DFT results

Q: What does DFT-LDA give for MnPb4Se4Te (I-4)?
A: The net magnetization is 0.50 μB per atom.

Q: What does vdW-DF2 give for Fe5PdNi6 (Cmmm) (-1.5% uniaxial strain along [100])?
A: The net magnetization is 1.37 μB per atom.